Simulation summary

With harmonic transition-state theory on RPBE//rev-vdW-DF2, we obtain for the reaction Ru(chd)(CO)3* → Ru(chd)(CO)2* + CO* on Ru(0001) precovered with 7.5 H per nm² (1.59 nm² cell, chd: 1,3-cyclohexadiene) (remark: may be too fast, as any rise to the separated fragments isn't counted) a log10 of the forward rate constant in s⁻¹ (200 °C) of 12.3, a log10 of the forward rate constant in s⁻¹ (300 °C) of 12.5, a log10 of the forward rate constant in s⁻¹ (400 °C) of 12.6 and a log10 of the reaction probability per collision from the gas (300 °C, if the layer doesn't block it) of -0.7.
With harmonic transition-state theory on RPBE//rev-vdW-DF2, we obtain for the reaction Mo((CH3)3CN)2(N(CH3)2)2* → Mo((CH3)3CN)2(CH3NCH2)(N(CH3)2)* + H* on Mo(110) precovered with 9.1 NH per nm² (1.75 nm² cell) (remark: it may split as it lands; the layer rearranges into a higher form than its reference, and a lower one may exist; may be too fast, as any rise to the separated fragments isn't counted; the reactant is unbound in this method, so this means little) a log10 of the forward rate constant in s⁻¹ (200 °C) of -39.8, a log10 of the forward rate constant in s⁻¹ (300 °C) of -31.9 and a log10 of the forward rate constant in s⁻¹ (400 °C) of -26.3.